We ran PBEsol on Al-doped polar orthorhombic Hf0.5Zr0.5O2 (Pca2₁) with Al on 6.25% of cation sites and charge-compensating vacancies on 1.56% of O sites (in-plane lattice fixed to the polar phase's (001) plane at -3% biaxial strain, most stable orientation of this phase, one Hf15Zr15Al2O63 special quasirandom structure) (remark: not checked against measurements) and found that its ΔE relative to the polar Pca2_1 film is -54.4 meV per formula unit.